Simulation summary

| Formula | Symmetry | Case | Functional | Surface energy [J/m2] |
|---|---|---|---|---|
| cotunnite-type CaH₂ (010) surface | Pnma, no. 62 | 7.1-Å-thick slab | PET-OMat-S (machine-learned potential) | 0.6 |